DFT results

We ran HSE03 on trigonal C4HfMoSi2 (P3m1) and found that its lowest q = 0 optical phonon frequency ν_opt (minus sign if imaginary) is 40.25 cm-1.

When RhSi2 (Fm-3m) is calculated with HSE06, the lowest q = 0 optical phonon frequency ν_opt (minus sign if imaginary) is 281.7 cm-1.

We ran Hartree-Fock on tetragonal Al2MgSe4 (I-4) and found that its lowest q = 0 optical phonon frequency ν_opt (minus sign if imaginary) is 92.64 cm-1.

We ran MACE-MPA-0 (machine-learned potential) on cubic Ag4CaCd (F-43m) and found that its lowest q = 0 optical phonon frequency ν_opt (minus sign if imaginary) is 35.38 cm-1.

We ran rigid-ion Morse (force field) on orthorhombic ordered Sr0.75Ca0.25O (Cmmm) and found that its lowest q = 0 optical phonon frequency ν_opt (minus sign if imaginary) is 100.6 cm-1.

We ran r2SCAN on B1 InP (+0.5% biaxial strain in the (110) plane) and found that its lowest q = 0 optical phonon frequency ν_opt (minus sign if imaginary) is 146.3 cm-1.

When Ga2CS (I-42d) (-1.2% biaxial strain in the (100) plane) is calculated with r2SCAN, the lowest q = 0 optical phonon frequency ν_opt (minus sign if imaginary) is 117.4 cm-1, the average high-frequency dielectric constant is 7.231 and the n∞ (orientational average) is 2.689.

We ran PBEsol on trigonal BaCa2P2 (P-3m1) (+1.5% uniaxial strain along [11-20]) and found that its lowest q = 0 optical phonon frequency ν_opt (minus sign if imaginary) is 80.37 cm-1, its average high-frequency dielectric constant is 7.059 and its n∞ (orientational average) is 2.657.

We ran PBEsol on rhombohedral La2RuSe (R-3m) and found that its lowest q = 0 optical phonon frequency ν_opt (minus sign if imaginary) is -92.37 cm-1.

We ran PBEsol on triclinic CsPbSe3 (P-1) and found that its lowest q = 0 optical phonon frequency ν_opt (minus sign if imaginary) is 27.40 cm-1.

When orthorhombic Nb5Pd (Cmmm) (+1% biaxial strain in the (010) plane) is calculated with r2SCAN, the lowest q = 0 optical phonon frequency ν_opt (minus sign if imaginary) is 102.3 cm-1.

We ran PBEsol on triclinic O5Rb2SSe (P1) and found that its lowest q = 0 optical phonon frequency ν_opt (minus sign if imaginary) is 47.09 cm-1, its average high-frequency dielectric constant is 2.526 and its n∞ (orientational average) is 1.589.